DFT results

a 5-atom Ag cluster on bare β-Mo2N(001) (adsorption only, no surface reaction) was studied in DFT (PBEsol) (remark: the same calculation in r2SCAN+rVV10 missed its lab check), where its energy of the heaped or upright form less the flat-lying form equals 1.80 eV.
Within PBE0-D3(BJ)//ωB97X-D3(BJ), the gas-phase dissociative electron attachment e⁻ + MoCl3(OMe) → MoCl2(OMe) + Cl⁻ (remark: not checked against measurements) is found to have a 0 K thermochemical threshold energy of -0.13 eV.
The Ti_Al defect in AlN (aluminum nitride) (lowest-energy configuration for each charge state) was studied in HSE06 hybrid DFT (remark: not checked against measurements), where its ε(+1/0) − E_v equals 3.55 eV, its pressure derivative of the (+1/0) level position above the valence-band maximum equals 13 meV/GPa and its pressure coefficient of E_C − ε(+1/0) equals 30 meV/GPa.
Within HSE06 hybrid DFT, Ir3LuB2 [No. 191] (remark: not checked against measurements; the lattice has imaginary phonons at 295 K in one or more functionals) is found to have a total Fermi surface area, summed over both spins of 16.2 Å⁻², a v_F (Fermi-surface average) of 6.80 ×10⁵ m/s and a g(E_F), electronic density of states per atom at the Fermi level of 0.210 states/(eV atom).
Within PBEsol + defect scattering theory, the W_Ti defect in TiSi2 (titanium disilicide) [No. 70] (a < b < c) (remark: not checked against measurements) is found to have a direction-averaged residual resistivity per atomic percent in the dilute limit of 5.54 μΩ cm per at.%.
Within r2SCAN meta-GGA, an O atom (bonded to 1 In and 3 Zn; 3.85 Å from the defect) at an O vacancy holding one H (charge -1; as H on metal; the missing O was bonded to 3 In and 1 Ga; nearest metals Ga at 1.5 Å, Zn at 1.9 Å, Ga at 2.2 Å, Zn at 3.2 Å and Ga at 3.3 Å) in amorphous InGaZnO4 (remark: not checked against measurements; a learned potential made the glass; metals trap two of the electrons, and in HSE06 such forms are almost never as stable as charge +1; without the cell's charged background, about 0.2 eV higher per unit of positive charge; with the core hole its sign may differ) is found to have an initial-state chemical shift of the O 1s binding energy from its mean in the defect-free film of 0.12 eV and an initial-state O 1s core-level binding energy shift relative to the same atom in the defect-free structure of 0.10 eV.
Within HSE06+rVV10 on r2SCAN+rVV10 geometries, one Fe atom on free-standing pristine monolayer 1H-WSe2 (remark: the same calculation in r2SCAN+rVV10 missed its lab check) is found to have a binding energy at the most stable site, relative to the free atom (positive = bound) of 0.35 eV.
the gas-phase reaction Rh(thd)(C2H4)2 + H2 → RhH(C2H4)2 + Hthd (thd: 2,2,6,6-tetramethyl-3,5-heptanedionato) was studied in PBE0-D3(BJ) (remark: not checked against measurements; the saddle lies below the separated products; oxidative addition wasn't searched), where its one-step barrier height in enthalpy at 298 K with respect to the free reactants equals 109.3 kJ mol⁻¹ and its entropy of activation at 298 K and 1 bar (elementary step, from separated reactants) equals -92 J/(mol K).
The (V_O + C_O) complex in monoclinic zirconium dioxide (charge +1, spin 1/2, on the O site with 4 Zr at a mean 2.21 Å and the O site with 3 Zr at a mean 2.09 Å, about C1 symmetry, nucleus: O with 4 Zr at 2.14 to 2.34 Å, 2.67 Å from the atom with the most spin) was studied in HSE06 hybrid DFT (remark: this charge is never the stable one), where its principal component of A(¹⁷O) with the smallest absolute value equals -17.1 MHz, its intermediate-magnitude principal value of the ¹⁷O hyperfine tensor equals -17.4 MHz, its oxygen-17 hyperfine interaction tensor eigenvalue farthest from zero equals -46.7 MHz and its core contribution to the ¹⁷O Fermi contact term equals 7.88 MHz.
Within r2SCAN meta-GGA, substitutional S on the C site at the (4,2) single Shockley stacking fault on the (0001) plane in SiC (silicon carbide) [No. 186] (6H polytype, Zhdanov notation read towards the Si face, charge state 0) (remark: the charge may not stay on the guest) is found to have a net atomic charge of S from Bader analysis, site nearest the fault plane of -1.63 e, a distance between sulfur and its closest atom, for S on the site nearest the fault plane of 2.193 Å, a QTAIM charge of S at a site remote from the fault of -1.65 e, a S nearest-neighbour distance far from the fault plane of 2.198 Å and a relaxation volume far from the fault of 10.3 Å^3.
Within CCSD(T)//PBE0-D3(BJ), the gas-phase reaction Zn(tBu)Cl → ZnHCl + Me2C=CH2 (remark: not checked against measurements) is found to have a ΔH_rxn at 298 K of 87.7 kJ mol⁻¹.
Zn/Ti co-doped zinc-blende AlN (25% Zn and 25% Ti, as fractions of cation sites) (fully relaxed, single Al24Zn12Ti12N48 SQS) was studied in HSE06 on r2SCAN+rVV10 geometries (remark: this method missed its lab check), where its calculated energy gap (counting any defect levels) equals 2.0 eV.
Within optB88-vdW//r2SCAN+rVV10, the reaction [C4H9S]* + MoCl5 → Cl* + [C4H9S]MoCl4 at a full inhibitor layer of butanethiol (bound by BuSH + OH* → C4H9S* + H2O; 2.7 per nm²) on amorphous TiO2 with 4.1 OH per nm² (1.46 nm² cell) (remark: not checked against measurements; from a constrained structure, not a true saddle; one patch of a glass that a learned potential made; the products lie above the transition state) is found to have a saddle-point energy relative to the isolated reactants of -1.56 eV.
Within ωB97M-V//ωB97X-D3(BJ), the gas-phase dissociation CuF(vtms)⁻ → Cu(vtms) + F⁻ (vtms: vinyltrimethylsilane) (remark: not checked against measurements) is found to have an energy of dissociation at 0 K of 2.96 eV.
Within optB88-vdW//r2SCAN+rVV10, the reaction Si3H8 → SiH(SiH3)2* + H* on bare Si(100) slab with buckled Si–Si dimers in p(2×2) periodicity (1.18 nm² surface unit cell) (remark: not checked against measurements) is found to have a ΔE, separated reactants → adsorbed products of -2.36 eV.
Within r2SCAN+rVV10, magnesium- and silicon-codoped wurtzite GaN, with 12.5% and 12.5% of cation sites occupied, respectively (fully relaxed, single Ga36Mg6Si6N48 SQS, single domain) (remark: not checked against measurements) is found to have an elastic modulus C11 of 346 GPa, an elastic modulus C12 of 131 GPa, an elastic modulus C13 of 98 GPa, an elastic modulus C33 of 370 GPa and an elastic modulus C44 of 95 GPa.
Within r2SCAN meta-GGA, a pair of substitutional titanium (replacing copper) and interstitial oxygen atoms in Cu (copper) [No. 225] (108-site supercell, pair separation 4.12 Å, 1 common host neighbor, O coordinated by 6 Cu) (remark: not checked against measurements) is found to have a binding energy (positive for attraction) of 0.048 eV.
Within r2SCAN meta-GGA, the As_i defect in ceria (cerium dioxide) (remark: the spin is unsure; a lower state may be missing) is found to have a number of unpaired electrons in the +5 charge state of 0.0, a number of unpaired electrons in the +3 charge state of 0.0 and a number of unpaired electrons in the +2 charge state of 1.
A top Y atom (originally bonded to 5 O) carrying 3 Cl (the surface has 3 H on its O atoms) on (111)-oriented bixbyite Y2O3 with a clean surface (surface unit cell of 1.94 nm²) was studied in r2SCAN+rVV10 (remark: a state may be metastable), where its Bader charge of the Y atom equals 2.14 e, its combined Bader charge of the ligands equals -2.39 e, its outward movement of the Y atom equals 0.09 Å, its length of the shortest bond between Y and a surface atom equals 2.07 Å and its number of remaining Y–surface bonds equals 3.
Within r2SCAN+rVV10, the reaction Mo(NtBu)2(NMe2)2 → Mo(NtBu)2(NMe2)* + NMe2* (Mo(NtBu)2(NMe2)2 = bis(tert-butylimido)bis(dimethylamido)molybdenum) on bare (100) face of TiN (1.78 nm² surface unit cell) (remark: not checked against measurements) is found to have a ΔE, separated reactants → adsorbed products of -4.17 eV.
The As_i defect in CuAu-I ordered In0.5Ga0.5As [No. 115] (alloy with ordered site occupancies, energetically preferred defect structure taken separately for each charge) was studied in HSE06 hybrid DFT (remark: not checked against measurements), where its ΔV_rel (q = +1, E_F = E_V) equals 31.4 Å^3, its relaxation volume (charge state +1, electron reservoir at the CBM) equals 48.1 Å^3, its strain derivative of the defect formation energy, dE_f/dε, for biaxial tension in the (001) plane, q = +1, E_F at the VBM equals -250 meV/%, its min ∂E_form/∂ε for uniaxial stress along tetragonal [100], tension positive, minimum taken over orientations, charge state q = +1, ε_F = VBM equals -138 meV/% and its maximum strain derivative of the defect formation energy over orientations, uniaxial tension along [100] of the tetragonal cell, charge state +1, Fermi level at the VBM equals -107 meV/%.
Within ωB97M-V//ωB97X-D3(BJ), the gas-phase protolysis Si(CH3)3(N(CH3)2) + HCOOH → Si(CH3)2(N(CH3)2)(OCHO) + CH4 (remark: this method missed its lab check on activation energies) is found to have a Δ‡H at 298 K (singlet PES, referenced to separated reactants) of 147.8 kJ mol⁻¹.
Within r2SCAN+rVV10, wurtzite GaN containing 8.33 at.% lutetium relative to total cations ((0001) film, -3% biaxial strain, one Ga44Lu4N48 SQS, lowest-barrier unconstrained switching path found, 48 f.u.) is found to have a transition-state cell volume normalised by the number of cation sites of 22.96 Å^3, a c/a (TS) of 1.738 and a calculated energy gap (at the transition state) of 2.4 eV.
Within transition-state theory on HSE06-D3(BJ)//r2SCAN+rVV10, the reaction Ru(acac)2(CO)2 → Ru(acac)2(CO)* + CO (Ru(acac)2(CO)2 = bis(acetylacetonato)dicarbonylruthenium) at a full inhibitor layer of (dimethylamino)trimethylsilane (bound by SiMe3(NMe2) + H* → SiC3H9* + C2H7N; 0.7 per nm²) on methylated amorphous SiO2 as a model for SiOCH, with 2.8 Si–CH3 nm⁻² and 1.4 OH nm⁻² (10 Pa gas pressure, 1.45 nm² cell) (remark: not checked against measurements; one patch of a glass that a learned potential made; the slab may have a lower form; with estimated vibrations) is found to have a log10(k/s⁻¹) from the adsorbed state at 250 °C of -7.2.
The reaction HfCl4 → HfCl3* + Cl* at a full inhibitor layer of methanethiol (bound by MeSH → CH3S* + ½ H2; 8.1 per nm²), less one molecule per cell, on clean W(110) surface (1.48 nm² surface unit cell) was studied in optB88-vdW//r2SCAN+rVV10 (remark: not checked against measurements; a higher saddle may lie on the way; a lower path may exist; an unconfirmed saddle; other bonds change too; the inhibitors move aside, over an unknown barrier; the reference layer relaxed to a lower form), where its saddle-point energy relative to the isolated reactants equals -0.58 eV and its transition-state energy difference between the inhibited and uninhibited surfaces (inhibited − uninhibited, each at its best site) equals 1.87 eV.
A Ga atom (bonded to 4 O at 1.84 to 1.88 Å) in amorphous In-Ga-Zn oxide (In:Ga:Zn = 1:3:2) (defect-free, quenched sample 7) was studied in r2SCAN with semicore states (remark: such values missed their lab check; a learned potential made the glass), where its ⁷¹Ga QCC (C_Q) equals -18.2 MHz.
Within transition-state theory on rev-vdW-DF2//r2SCAN+rVV10, the reaction Mo(CO)6 → Mo(CO)5* + CO on amorphous MoO3 with 4.1 × 10¹⁴ OH/cm² (model of Mo native oxide) (10 Pa gas pressure, 1.46 nm² cell) (remark: this method missed its lab check on sticking probabilities; from a constrained structure, not a true saddle; one patch of a glass that a learned potential made; with estimated vibrations) is found to have a log10 of net reaction events per site per second at 150 °C, disregarding competing reactions of -10.7, a log10 of net reaction events per site per second at 250 °C, disregarding competing reactions of -8.7, a log10 of net reaction events per site per second at 350 °C, disregarding competing reactions of -7.3 and a log10 of net reaction events per site per second at 450 °C, disregarding competing reactions of -6.3.
A surface Hf atom (bonded to 6 O, and to Cl of the adsorbate; 3.1 Å below the adsorbate-free surface's top heavy atom) beside intact adsorbed HfCl4 on amorphous HfO2 with 6.7 OH per nm² (coverage 0.84 per nm²) was studied in r2SCAN on r2SCAN+rVV10 geometries (remark: one small patch, and a learned potential made the glass), where its atoms-in-molecules (AIM) charge on Hf in the ground state equals 2.66 e and its net Bader charge of the core-ionized hafnium atom, core-hole charge included equals 2.79 e.
Within PBE0-D3(BJ)//ωB97X-D3(BJ), the gas-phase ion-pair formation e⁻ + SiH3(OSiMe3) → SiH2(OSiMe3)⁺ + H⁻ + e⁻ (remark: not checked against measurements) is found to have a 0 K thermochemical threshold energy of 9.89 eV.
Within ωB97M-V//r2SCAN+rVV10 with a CCSD(T) cluster correction, the reaction O-H* + SiH3Cl → O-SiH3* + HCl on amorphous Si2N2O functionalized with NH2 at 1.7/nm², OH at 3.4/nm² and NH at 3.4/nm² (1.18 nm² surface unit cell) (remark: not checked against measurements; its edge-sharing tetrahedra may be unusually reactive; one patch of a glass that a learned potential made; the slab has a lower form) is found to have a ΔE, separated reactants → adsorbed products of -0.39 eV, a reaction energy between isolated reactants and isolated products of -0.32 eV and a product desorption energy of 0.07 eV.
Within B2GP-PLYP-D3(BJ)//ωB97X-D3(BJ), the gas-phase dissociative electron attachment e⁻ + In(NMe2) → In⁻ + NMe2 (remark: not checked against measurements; an atom's spin-orbit lowering may be too small) is found to have a 0 K thermochemical threshold energy of 2.33 eV.
Within harmonic transition-state theory on rev-vdW-DF2, HI* → H* + I* on Mo(111) (remark: this method missed its lab check on barriers) is found to have a 200 °C forward rate constant, log10(k/s⁻¹) of 12.1, a 300 °C forward rate constant, log10(k/s⁻¹) of 12.3, a 400 °C forward rate constant, log10(k/s⁻¹) of 12.4, a log10 k_b (s⁻¹ per site, unit coverages) at 300 °C of -8.6 and a common logarithm of the reaction probability per molecule striking the surface from the gas at 300 °C of 0.0.